Simulation summary

Crystal	Case	Functional	Remark	Equilibrium areal density of the adsorbate at 400 °C and a NO pressure of 10 Pa [per nm²]
an adlayer of NO on Si-terminated Mo5Si3(110)	1.01 nm² cell	harmonic free energies on r2SCAN+rVV10//rev-vdW-DF2	not checked against measurements; rough, and ignores reactions	4.0